{"compound": "single Cs atom on freestanding monolayer h-BN with a tetravacancy (one B and its three nearest neighbours missing)", "system": "adsorbed state, relaxed", "method": "r2SCAN+rVV10", "Bader charge of Cs [e]": 0.83, "Hirshfeld moment of Cs [μB]": 0.10, "net spin moment [μB]": 1, "shortest Cs-B distance [Å]": 3.28}